| Formula | Symmetry | Case | experimental value | Functional | Remark | Result |
|---|---|---|---|---|---|---|
| AuAlClBr3 | - | S substituting for Br (site 2 of 3) in a sheet, 1 in 18 | - | GGA-PBEsol | doubtful | ionization potential 6.47 eV |
| orthorhombic Co4Ni | Immm | - | - | LDA | - | electronic DOS in a window of about ±0.2 eV centered on the Fermi energy 1.096 states/eV per atom; spin polarisation in the vicinity of the Fermi level -73.46 %; maximum spin magnetic moment on a single atom 1.686 μ_B |
| Mg7Zn | P3m1 | neutral Mg-on-Zn antisite, 72-atom cell | - | AM05 | - | electronic DOS in a window of about ±0.4 eV centered on the Fermi energy 0.362 states/eV per atom |
| rhombohedral Sc4AgZnGa2 | R-3m | neutral Ga vacancy defect (v_Ga), 32-atom cell, from the pure elements | - | LDA | doubtful: it includes the strain energy of another functional's geometry | E_f 2.62 eV |
| Co2Ni7PtPd2 | I4mm | - | - | GGA-PBEsol | - | atomic volume 11.6 Å^3/atom |
| cubic TiCu2Al | Fm-3m | substitutional Ru impurity at the Ti site (Ru_Ti), 1 in 8 | - | r²SCAN | - | electronic DOS in a window of about ±0.4 eV centered on the Fermi energy 0.487 states/eV per atom |
| monoclinic CaTa2O6 (calcium metatantalate) | C2/m | neutral Ta vacancy defect (v_Ta), 36-atom cell | undoped CaTa2O6 (phase not stated): band gap 4.0 eV | GW (G₀W₀@r²SCAN) | - | theoretical maximum gap around the Fermi energy 3.135 eV; theoretical E_LUMO − E_HOMO 1.637 eV |
| rhombohedral Li7NbO6 | R3 | neutral Nb self-interstitial (Nb_i), 28-atom cell | - | r²SCAN | - | largest host-atom relaxation distance 0.589 Å |